Q: What does r2SCAN ΔSCF give for a hydroxyl's O at interstitial H (charge +1) in amorphous phase of In-Ga-Zn-O with 1:1:2 cation stoichiometry (remark: a learned potential made the glass; some sites include a lasting rearrangement of the glass)?
A: The 1σ scatter in ΔEB(O 1s) over 34 sites is 0.40 eV.

Q: What does HSE06 ΔSCF on r2SCAN geometries give for the O atom (of those within 4 Å) whose 1s level changes most at an O vacancy holding one H (charge -1; with two electrons trapped on metals) in amorphous In-Ga-O with In:Ga = 1:5 (remark: not checked against measurements; a learned potential made the glass; some sites may ionize in a larger cell; some sites aren't minima in HSE06; some sites include a lasting rearrangement of the glass; most sites are probably less stable than at charge +1)?
A: The 1σ scatter in ΔEB(O 1s) over 29 sites is 0.53 eV.

Task: estimate the LAK ΔSCF on r2SCAN geometries result for a hydroxyl's O at interstitial H (charge -1; with two electrons trapped on metals) in amorphous In-Zn-O with In:Zn = 2:1 (remark: a learned potential made the glass; most sites may ionize in a larger cell; some sites aren't minima in HSE06; most sites include a lasting rearrangement of the glass; most sites are probably less stable than at charge +1).
Answer: 1σ scatter in ΔEB(O 1s) over 33 sites 0.36 eV

Q: What does HSE06 ΔSCF on r2SCAN geometries give for the O atom (of those within 4 Å) whose 1s level changes most at an O vacancy holding one H (charge +1) in amorphous In-Ga-O with In:Ga = 2:1 (remark: not checked against measurements; a learned potential made the glass; some sites aren't minima in HSE06; some sites include a lasting rearrangement of the glass)?
A: The 1σ scatter in ΔEB(O 1s) over 24 sites is 0.39 eV.

Task: estimate the r2SCAN ΔSCF result for the O atom (of those within 4 Å) whose 1s level changes most at an O vacancy holding one H (charge -1; with two electrons trapped on metals) in amorphous Ga-Zn oxide (Ga:Zn = 1:2) (remark: not checked against measurements; a learned potential made the glass; some sites may ionize in a larger cell; some sites include a lasting rearrangement of the glass; most sites are probably less stable than at charge +1).
Answer: 1σ scatter in ΔEB(O 1s) over 23 sites 0.33 eV

Q: What does LAK ΔSCF on r2SCAN geometries give for the O atom (of those within 4 Å) whose 1s level changes most at an O vacancy (charge +2) in amorphous In-Ga-Zn oxide (In:Ga:Zn = 1:2:1) (remark: not checked against measurements; a learned potential made the glass; some sites aren't minima in HSE06; some sites include a lasting rearrangement of the glass)?
A: The 1σ scatter in ΔEB(O 1s) over 34 sites is 0.43 eV.

Task: estimate the LAK ΔSCF on r2SCAN geometries result for the O atom (of those within 4 Å) whose 1s level changes most at an O vacancy holding one H (charge +1) in amorphous phase of In-Ga-Zn-O with 3:1:1 cation stoichiometry (remark: not checked against measurements; a learned potential made the glass; some sites include a lasting rearrangement of the glass).
Answer: 1σ scatter in ΔEB(O 1s) over 24 sites 0.46 eV